Computed values

monoclinic Sr$_{2}$Gd$_{2}$Lu$_{2}$NiTe$_{5}$ in Cm was studied in r2SCAN, where its heat of formation equals -1.41 eV/atom.
Within r2SCAN, orthorhombic MnHf$_{2}$MoN$_{2}$ in Pmma is found to have a heat of formation of -1.21 eV/atom.